Simulation summary

1. La4Zr3O12 (space group P-1): r2SCAN meta-GGA splitting of the top two valence bands 0.04 eV